Computed values

According to the RPA on the spins' coupling (on r2SCAN+U's orbitals), CaCrSi2O6 (space group #15) has a lead of parallel spins by the RPA of -21 meV per magnetic atom.
According to the RPA on the spins' coupling (on r2SCAN+U's orbitals), NiFe2O4 (space group #91) has a lead of parallel spins by the RPA of -205 meV per magnetic atom.
At the the RPA on the spins' coupling (on r2SCAN+U's orbitals) level, NiCr2O4 (space group Imma) shows a lead of parallel spins by the RPA of -49 meV per magnetic atom.
According to the RPA on the spins' coupling (on r2SCAN+U's orbitals), Cr3BO6 (space group #62) has a lead of parallel spins by the RPA of -25 meV per magnetic atom.